Simulation summary

rev-vdW-DF2 predicts that Co/Si-terminated CoSi(100) with one Si atom in the outermost plane replaced by O (O does not stay on-site when relaxed) has a height of O above the clean surface's top atoms of 0.59 Å, a displacement of O from the lattice site of 1.26 Å, a distance from O to the nearest Co of 1.77 Å, a Bader charge of O of -0.80 e and a largest displacement of a host atom of 0.15 Å.
rev-vdW-DF2 gives O substituting for one Si atom at a depth of 0.5 Å in Si-terminated tetragonal MoSi2(112) (O does not stay on-site when relaxed) a height of O above the clean surface's top atoms of 0.73 Å, a displacement of O from the lattice site of 1.55 Å, a distance from O to the nearest Si of 1.70 Å, a Bader charge of O of -1.57 e and a largest displacement of a host atom of 1.03 Å.
rev-vdW-DF2 gives interstitial O in the subsurface of Si-terminated CoSi2(111) (oxygen overlayer of 4.0 atoms/nm² (2 per cell), most loosely bound atom at its most stable interstitial site within a depth of 2.58 Å, others left adsorbed) a height of O above the clean surface's top atoms of -1.66 Å, a distance from O to the nearest Si of 1.70 Å, a distance from O to the nearest Co of 1.91 Å, a distance from O to the nearest other O of the layer of 3.18 Å and a Bader charge of O of -1.54 e.
rev-vdW-DF2 gives the transition state for O penetration into the Nb(110) surface (1.6 oxygen atoms nm⁻², on the path linking the energetically preferred shallow (≤ 2.15 Å) and deeper (2.15–4.3 Å) subsurface positions) a height of O above the clean surface's top atoms of -1.50 Å, a distance from O to the nearest Nb of 1.97 Å and a Bader charge of O of -1.28 e.
rev-vdW-DF2 gives Ni/Si-terminated NiSi(111) with one Si atom in the outermost plane replaced by O (shortest axis b, longest axis c, oxygen relaxes out of the lattice site) a height of O above the clean surface's top atoms of 0.57 Å, a displacement of O from the lattice site of 2.26 Å, a distance from O to the nearest Si of 1.62 Å, a distance from O to the nearest Ni of 1.86 Å, a Bader charge of O of -1.30 e and a largest displacement of a host atom of 0.62 Å.
rev-vdW-DF2 gives interstitial O in the subsurface of Si-terminated NiSi2(111) (2.0 O nm⁻², minimum-energy subsurface site no deeper than 2.58 Å) a height of O above the clean surface's top atoms of -2.44 Å, a distance from O to the nearest Si of 1.68 Å, a distance from O to the nearest Ni of 1.91 Å and a Bader charge of O of -1.57 e.
rev-vdW-DF2 gives the oxygen atom adsorbed on the Al/Ir termination of IrAl(110) (9.8 O/nm² adlayer (5 per cell), weakest-bound atom in its most stable position, in the presence of the other adatoms) a height of O above the clean surface's top atoms of 1.06 Å, a distance from O to the nearest Al of 1.80 Å, a distance from O to the nearest other O of the layer of 2.91 Å and a Bader charge of O of -1.35 e.
rev-vdW-DF2 gives atomic O on the Si-terminated C54-TiSi2(111) surface (axes a < b < c, 1.5 O atoms/nm², most stable site) (remark: the clean surface is partly reconstructed) a height of O above the clean surface's top atoms of 0.82 Å, a distance from O to the nearest Si of 1.64 Å, a distance from O to the nearest Ti of 1.92 Å and a Bader charge of O of -1.37 e.